Formula  Symmetry  Case  Functional  Remark  Result
monoclinic ZrO2  P21/c  Sr on Zr's site next to interstitial H  HSE06  the host may rearrange around Sr_Zr–H_i(+2); a lower state of Sr_Zr–H_i(+2) may be missing  total magnetisation (charge state +2) 1 μ_B
CdGeN2  I-42d  N vacancy  r2SCAN with HSE06 band edges  -  trap level E_t − E_v (2+/3+) 0.50 eV; trap depth E_c − E_t (2+/3+) 1.52 eV; trap level E_t − E_v (+/2+) 0.51 eV; trap depth E_c − E_t (+/2+) 1.51 eV; trap level E_t − E_v (0/+) 2.01 eV; trap depth E_c − E_t (0/+) 0.02 eV